Computed values

Q: What does GGA-PBEsol give for FrAsH (space group C2/m)?
A: The cell volume per atom is 28.7 Å³ per atom.